When Mo<sub>4</sub>VSTe<sub>9</sub> [Cm] is calculated with HISS, the calculated band-gap energy is 0.00 eV.

We ran HSE06 on GdSn [Pm-3m] (lattice parameters set to LaSn values) and found that its spin polarization around the Fermi energy is 51.21 % and its largest single-site spin moment (m<sub>max</sub>) is 7.326 μB.